First-principles data

When Hf-site Fe (Fe_Hf) in monoclinic hafnium oxide [#14] (charge 0, spin 2, about C1 symmetry, nucleus: Hf with 7 O at 2.04 to 2.23 Å, 3.13 Å from the atom with the most spin) is calculated with DD-PBE0 on HSE06 geometries (remark: hardly checked against measurements for such a metal; the ground state is unsure; the isotropic part lacks core polarization), the ¹⁷⁷Hf Fermi contact hyperfine interaction is 5.11 MHz and the ¹⁷⁷Hf anisotropic hyperfine parameter b (A∥ = a + 2b) is 0.51 MHz.